Simulation summary

Within r²SCAN, TaW2MoTe8 (space group Pmm2) is found to have a density of states within about 0.4 eV of the Fermi level of 0.353 states/eV per atom.

ordered In0.5Al1.5O3 (space group Cm) was studied in HSE06@PBE, where its calculated band gap equals 5.04 eV.